DFT results

crystal & space group & case & functional & remark & result \\
\hline
CrB-type VB & Cmcm & - & RPBE & not checked against measurements & electron-phonon coupling constant λ 0.191; λ$_{tr}$ (∥ a) 0.187; transport electron-phonon coupling constant λ$_{tr}$ along b 0.195; c-axis transport electron–phonon coupling constant 0.192; ω$_{log}$ 41.0 meV \\
elementary step CH$_3$C(O)$_2$CHC(CH$_3$)O* + * → CH$_3$C(O)$_2$CHC(CH$_2$)O* + H* on Ru(10$\bar{1}$5) & - & - & harmonic transition-state theory on optB88-vdW//rev-vdW-DF2 & the same calculation in rev-vdW-DF2 missed its lab check on barriers & log₁₀ of the forward rate constant k$_f$ (s⁻¹) at 200 °C 10.4; log₁₀ of the forward rate constant k$_f$ (s⁻¹) at 300 °C 10.8; log₁₀ of the forward rate constant k$_f$ (s⁻¹) at 400 °C 11.0; log10(k$_{rev}$/s⁻¹) at 300 °C, per site at unit coverages 4.8 \\
silanol-terminated SiO$_2$(101) in the α-cristobalite structure, α$_{OH}$ = 4.9 OH/nm² (single silanols only) & - & reaction Al-O-H* + HfCl4 → Al-O-HfCl3* + HCl (next cycle's ligand exchange; following O-H* + AlMe3 → O-AlMe2* + CH4 and then O-AlMe2* + H2O → O-AlMe(OH)* + CH4 and then O-AlMe(OH)* + H2O → O-Al(OH)2* + CH4; the grafted Al is bonded to one O and one OH of the surface), A = 1.63 nm² per surface cell & r2SCAN+rVV10 & - & new Hf-O bond length in the product 1.89 angstrom \\
fourth transition state in the aqueous cleavage of the Si-N bond of Si(NH2)3-NHSi(OH)3 (a cluster model of silicon nitride) by HF & - & 3 further explicit waters, etchant at 1 mol/L, associative path; at this point: Si-N breaks & ωB97M-V/SMD//B3LYP-D4 & - & Si(central)–N(leaving) Wiberg index 0.19; IAO-derived charge of the silicon center 1.81 e; q$_{IAO}$(leaving N) -1.01 e \\
anatase TiO2 & I41/amd & Fe on Ti's site, charge -1, spin 5/2, about D2d symmetry, nucleus: O with 2 Ti at 1.88 to 1.95 Å and 1 Fe at 1.98 Å, 1.98 Å from the atom with the most spin, mean of 4 alike & r2SCAN on HSE06 geometries & - & C$_Q$(¹⁷O) -1.39 MHz; Voronoi spin population of the atom 0.104 electrons \\
OH-terminated amorphous Al$_2$O$_3$ (7.2 OH nm⁻²) & - & reaction OH* + APTES → C9H22NO3Si* + H2O (APTES = (3-aminopropyl)triethoxysilane), supercell area 1.11 nm², p$_{gas}$ = 10 Pa & transition-state theory on optB88-vdW//r2SCAN+rVV10 & r2SCAN+rVV10 missed its lab check on sticking probabilities; a lower path may exist; crowded by its periodic images; one patch of a glass that a learned potential made; the slab has a lower form; with estimated vibrations & log10(net TOF / s⁻¹) at 150 °C, without competing reactions -6.2; log10(net TOF / s⁻¹) at 250 °C, without competing reactions -2.7; log10(net TOF / s⁻¹) at 350 °C, without competing reactions -0.4; log10(net TOF / s⁻¹) at 450 °C, without competing reactions 0.5 \\
monoclinic HfZrO$_4$ & Pc & O interstitial neighboring W at the Hf position, polar orthorhombic phase, Hf and Zr in alternate (001) planes, charge 0, on the O site with 2 Hf at 2.04 to 2.13 Å and 1 Zr at 2.17 Å, atom: W with 7 O at 1.84 to 2.22 Å, part of the defect & HSE06 ΔSCF on r2SCAN geometries & such values missed their lab check, which had only other elements & W 4f XPS chemical shift vs. W on the Hf site (q = +2) -0.85 eV \\
MgCl$_2$(s) & R-3m & etch reaction MgCl2(s) + HCOOH(g) → MgCl(HCOO)(g) + HCl(g) & r2SCAN+rVV10 & - & net reaction energy per atom removed 2.47 eV \\
cubic AlP & F$\bar{4}$3m & 1/2[110](001) slip, glide plane in the 1.37 Å interlayer gap & LDA on r2SCAN geometries & not checked against measurements & unstable stacking-fault energy, relaxed only along the normal 2412 mJ/m² \\
adsorbate-free Al (111) facet & - & Si atom (bonded to N and 3 C) of intact adsorbed SiMe3(NMe2), surface coverage 0.91 nm⁻² & r2SCAN ΔSCF on r2SCAN+rVV10 geometries & not checked against measurements & initial-state part of the Si 2p3/2 shift (relative to Si bonded to N and 3 C in gaseous SiMe3(NMe2), after adding the adsorbate-free surface's work function) 1.76 eV \\
amorphous Ga$_2$O$_3$ (a-Ga$_2$O$_3$) & - & O atom (bonded to 3 Ga; 3.89 Å from the defect) at interstitial H (charge +1; as a hydroxyl; nearest metals Ga at 2.3 Å, Ga at 2.4 Å, Ga at 2.4 Å, Ga at 2.8 Å and Ga at 3.0 Å) & DFT-r2SCAN & such values missed their lab check; a learned potential made the glass & C_Q(¹⁷O) 4.89 MHz; quadrupolar asymmetry 0.24 \\
the reaction TaCp(CO)4(g) + 2 SiH4(g) → TaSi2(s) + 5/2 C2H2(g) + 4 CO(g) + 4 H2(g) & - & - & ωB97M-V with measured sublimation enthalpies and rev-vdW-DF2's formation energy of the solid & this method missed its lab check & reaction enthalpy at 298 K 5.08 eV \\
oxygen vacancy in amorphous In$_2$O$_3$ & - & structure 1, 180 atoms per cell, E$_F$ = E$_C$, μ = ½E(O$_2$) & HSE06 (relaxed in HSE06) & a learned potential made the glass; not checked against measurements; corrected for the glass's own relaxation; a lower path may be missing & E$_{form}$,min + E$_{mig}$ (long-range), charge +2 2.02 eV \\
gaseous MgO⁻ & - & doublet, anion of: magnesium monoxide & ωB97X-D3(BJ) & - & zero point energy (ZPE) 0.045 eV; vibrational wavenumber in the harmonic approximation 719 cm^-1 \\
4H-SiC & - & C interstitial neighboring B at the Si position, 4H polytype, charge -1, Cs symmetry, local vibrational mode: the 3rd highest of 3, mostly of atoms other than the defect's C and B, in a phonon gap & HSE06 at r2SCAN's lattice & its lab check passed, but had no case like this & mode frequency (harmonic) 712 cm^-1 \\
step NH$_3$* + O* → NH$_2$* + OH* on NiSi$_2$(111) with Si termination & - & - & optB88-vdW//rev-vdW-DF2 & not checked against measurements & energy of reaction with all species adsorbed separately -1.05 eV \\